DFT results

MgZr2N3 in Pnma
functional: r2SCAN meta-GGA
atomic volume: 12 Å³ per atom

CaRhO₃ in Cmcm
functional: r2SCAN meta-GGA
Rh 4d orbital occupancy per atom: 7.0
occupied Rh 4d band center relative to the Fermi level: -3.47 eV
O 2p orbital occupancy per atom: 5.0
occupied O 2p band center relative to the Fermi level: -3.71 eV

La₂SnAs₄ in P4̄m2
functional: r²SCAN+rVV10
Vzz at the La nucleus: 4.76 ×10²¹ V/m²
lanthanum electric field gradient (EFG) asymmetry parameter: 0.02
absolute value of eQV_zz/h at the lanthanum nucleus: 23.7 MHz
max. NQR freq. (La): 5.09 MHz
Vzz at the Sn nucleus: -3.52 ×10²¹ V/m²
tin electric field gradient (EFG) asymmetry parameter: 0.00

LaBN in Cmcm
functional: r2SCAN meta-GGA
La 5d orbital occupancy per atom: 1.6
occupied La 5d band center relative to the Fermi level: -2.99 eV
La 4f orbital occupancy per atom: 0.2
occupied La 4f band center relative to the Fermi level: -2.20 eV
B 2p orbital occupancy per atom: 1.9
occupied B 2p band center relative to the Fermi level: -3.64 eV

Sc₆AgAu₅ in Cmmm
functional: r2SCAN meta-GGA
NN Sc–Au separation: 2.82 angstrom
NN Sc–Ag separation: 2.96 angstrom

CaNbGe in P4/nmm
functional: r2SCAN meta-GGA
plasma frequency ωp: 3.49 eV
rms Fermi velocity ⟨v_F²⟩^(1/2): 4.42 ×10⁵ m/s
resistivity–mean free path product (ρλ): 21.3 ×10⁻¹⁶ Ω m²
plasma frequency along the direction where it is lowest: 1.04 eV
maximum Drude plasma frequency: 4.21 eV
resistivity × MFP along the best axis: 15.4 ×10⁻¹⁶ Ω m²

AgCuRuF₆ in P4₂nm
functional: r2SCAN meta-GGA
magnetization M: 0.0 μB per atom

Co4GaAl3 in Pmmm
functional: r2SCAN meta-GGA
elastic constant C44: 112 GPa
elastic constant C55: 152 GPa
elastic constant C66: 151 GPa